InGaZnO4 (amorphous, quench rate = 270 K/ps), Ga atom (bonded to 4 O at 1.80 to 1.89 Å) (the higher in coupling of 2 such), pristine structure from quench run 2 by HSE06 on r²SCAN geometries (remark: such values missed their lab check; a learned potential made the glass) → ⁷¹Ga quadrupolar coupling constant C_Q 19.9 MHz
amorphous In-Ga-Zn-O (In:Ga:Zn = 1:3:2), Ga atom (bonded to 3 O and 1 H; to 4 O without the defect; 1.73 Å from the defect) at an O vacancy holding one H (charge +1; as H on metal; the missing O was bonded to 3 Ga; nearest metals Ga at 1.7 Å, Ga at 2.0 Å, Ga at 2.2 Å, Ga at 3.5 Å and Ga at 3.5 Å) by DFT (r2SCAN) (remark: such values missed their lab check; a learned potential made the glass) → ⁷¹Ga quadrupolar coupling constant C_Q 37.0 MHz, EFG asymmetry parameter η 0.75
Ga2O3 in the amorphous phase, Ga atom (bonded to 6 O; 3.88 Å from the defect) at an O vacancy holding one H (charge -1; as H on metal; the missing O was bonded to 3 Ga; nearest metals Ga at 1.6 Å, Ga at 1.6 Å, Ga at 2.1 Å, Ga at 3.3 Å and Ga at 3.4 Å) by DFT (r2SCAN) (remark: such values missed their lab check; a learned potential made the glass; metals trap two of the electrons, and in HSE06 such forms are almost never as stable as charge +1) → ⁷¹Ga quadrupolar coupling constant C_Q -12.7 MHz, EFG asymmetry parameter η 0.34